When 61.1HfO2-21.5Y2O3-17.4Al2O3 glass (mol%) is calculated with r2SCAN+rVV10 (remark: a learned potential made the glass), the material density is 6.800 g cm⁻³, the tensile modulus is 134.541 GPa, the average cation coordination is 5.959, the average bond length d_avg is 2.117 Å and the formation energy is -3.657 eV/atom.
We ran r2SCAN+rVV10 on Si0.79Al0.21O0.421N0.983 glass (remark: a learned potential made the glass) and found that its material density is 2.926 g cm⁻³, its tensile modulus is 201.268 GPa, its average cation coordination is 4.032, its average bond length d_avg is 1.742 Å and its formation energy is -1.629 eV/atom.
We ran r2SCAN+rVV10 on Si39Sb19Se31Te11 glass (remark: a learned potential made the glass) and found that its material density is 4.14 g cm⁻³.
When amorphous W50Ni25P25 is calculated with DFT-r2SCAN (remark: a learned potential made the glass), the material density is 13.7 g cm⁻³.
We ran r2SCAN+rVV10 on 53.6HfO2-34.6ZrO2-6.1Ta2O5-5.6Al2O3 glass (mol%) (remark: a learned potential made the glass) and found that its material density is 7.538 g cm⁻³, its tensile modulus is 130.450 GPa, its average cation coordination is 6.160, its average bond length d_avg is 2.078 Å and its formation energy is -3.567 eV/atom.
When amorphous Ta48Ti31Ni21 is calculated with DFT-r2SCAN (remark: a learned potential made the glass), the material density is 11.6 g cm⁻³.
When non-crystalline Zr36Cu25Al21Ta18 is calculated with DFT-r2SCAN (remark: a learned potential made the glass), the material density is 8.070 g cm⁻³, the mean coordination number ⟨r⟩ is 12.293, the average bond length d_avg is 2.932 Å and the formation energy is -0.106 eV/atom.
We ran r2SCAN+rVV10 on 95.8SiO2-4.2La2O3 glass (mol%) (remark: a learned potential made the glass) and found that its material density is 2.624 g cm⁻³, its tensile modulus is 68.189 GPa, its average cation coordination is 4.144, its average bond length d_avg is 1.716 Å and its formation energy is -3.031 eV/atom.
When 19.2Al2O3-38.5SiO2-33.3MgO-9P2O5 glass (mol%) is calculated with r2SCAN+rVV10 (remark: a learned potential made the glass), the material density is 2.77 g cm⁻³.
We ran r2SCAN+rVV10 on Ge22Te78 glass (remark: a learned potential made the glass) and found that its material density is 5.432 g cm⁻³, its tensile modulus is 19.256 GPa, its mean coordination number ⟨r⟩ is 2.570, its average bond length d_avg is 2.714 Å and its formation energy is 0.077 eV/atom.
When Ag12Te88 glass is calculated with r2SCAN+rVV10 (remark: a learned potential made the glass), the material density is 6.244 g cm⁻³, the tensile modulus is 24.188 GPa, the mean coordination number ⟨r⟩ is 2.993, the average bond length d_avg is 2.873 Å and the formation energy is 0.093 eV/atom.
We ran r2SCAN+rVV10 on amorphous Hf39Zr32Al29 oxide (remark: a learned potential made the glass) and found that its material density is 6.565 g cm⁻³, its tensile modulus is 136.523 GPa, its average cation coordination is 5.826, its average bond length d_avg is 2.040 Å and its formation energy is -3.566 eV/atom.
We ran a learned potential on 72.6SiO2-21Al2O3-6.4Y2O3 glass (mol%) and found that its mass density ρ_m is 2.669 g cm⁻³, its atomic density is 71.756 atoms/nm³ and its mean coordination of the cations is 4.314.
We ran r2SCAN+rVV10 on Si0.54Al0.46O1.493N0.185 glass (remark: a learned potential made the glass) and found that its material density is 2.689 g cm⁻³, its tensile modulus is 111.901 GPa, its average cation coordination is 4.148, its average bond length d_avg is 1.721 Å and its formation energy is -2.803 eV/atom.
We ran r2SCAN+rVV10 on 85SiO2-15CaO glass (mol%) (remark: a learned potential made the glass) and found that its material density is 2.38 g cm⁻³.
When 76SiO2-19.8CaO-4.2Y2O3 glass (mol%) is calculated with r2SCAN+rVV10 (remark: a learned potential made the glass), the material density is 2.707 g cm⁻³, the tensile modulus is 67.221 GPa, the average cation coordination is 4.556, the average bond length d_avg is 1.886 Å and the formation energy is -3.119 eV/atom.
We ran r2SCAN+rVV10 on 67HfO2-24SrO-9ZrO2 glass (mol%) (remark: a learned potential made the glass) and found that its material density is 7.689 g cm⁻³, its tensile modulus is 120.304 GPa, its average cation coordination is 6.294, its average bond length d_avg is 2.219 Å and its formation energy is -3.660 eV/atom.
We ran r2SCAN+rVV10 on Ge35Sb35Se30 glass (remark: a learned potential made the glass) and found that its material density is 5.39 g cm⁻³.
When As13Se56Te31 glass is calculated with r2SCAN+rVV10 (remark: a learned potential made the glass), the material density is 4.83 g cm⁻³.
When 61.7ZrO2-23.5La2O3-14.8SiO2 glass (mol%) is calculated with r2SCAN+rVV10 (remark: a learned potential made the glass), the material density is 5.49 g cm⁻³.
We ran r2SCAN+rVV10 on 68.5SnO2-12.4Ga2O3-19.1ZnO glass (mol%) (remark: a learned potential made the glass) and found that its material density is 6.273 g cm⁻³, its tensile modulus is 125.538 GPa, its average cation coordination is 5.417, its average bond length d_avg is 2.032 Å and its formation energy is -1.776 eV/atom.
When non-crystalline Fe72Si15Ta13 is calculated with DFT-r2SCAN (remark: a learned potential made the glass), the material density is 8.924 g cm⁻³, the mean coordination number ⟨r⟩ is 12.605, the average bond length d_avg is 2.626 Å and the formation energy is -0.024 eV/atom.
When amorphous Zn50In40Sn10 oxide is calculated with r2SCAN+rVV10 (remark: a learned potential made the glass), the material density is 6.28 g cm⁻³.
When 80SiO2-11.4P2O5-2.9Al2O3-5.7GeO2 glass (mol%) is calculated with r2SCAN+rVV10 (remark: a learned potential made the glass), the material density is 2.371 g cm⁻³, the tensile modulus is 62.214 GPa, the average cation coordination is 4.010, the average bond length d_avg is 1.617 Å and the formation energy is -2.764 eV/atom.
When non-crystalline Co50Fe36B14 is calculated with DFT-r2SCAN (remark: a learned potential made the glass), the material density is 8.06 g cm⁻³.
We ran a learned potential on amorphous Si51La49 oxide and found that its mass density ρ_m is 4.487 g cm⁻³, its atomic density is 67.385 atoms/nm³ and its mean coordination of the cations is 5.614.
When non-crystalline Ni82B6P6Si6 is calculated with DFT-r2SCAN (remark: a learned potential made the glass), the material density is 8.33 g cm⁻³.
We ran r2SCAN+rVV10 on 70.1SnO2-29.9In2O3 glass (mol%) (remark: a learned potential made the glass) and found that its material density is 6.728 g cm⁻³, its tensile modulus is 118.829 GPa, its average cation coordination is 5.814, its average bond length d_avg is 2.112 Å and its formation energy is -1.779 eV/atom.
We ran DFT-r2SCAN on non-crystalline Co73Zr15Ni12 (remark: a learned potential made the glass; some cells are partly ordered) and found that its material density is 8.46 g cm⁻³.
When Sb12Ge11As6Te71 glass is calculated with r2SCAN+rVV10 (remark: a learned potential made the glass), the material density is 5.66 g cm⁻³.
When As41Ge29Te30 glass is calculated with r2SCAN+rVV10 (remark: a learned potential made the glass), the material density is 5.23 g cm⁻³.
We ran r2SCAN+rVV10 on Ge13Se87 glass (remark: a learned potential made the glass) and found that its material density is 4.19 g cm⁻³.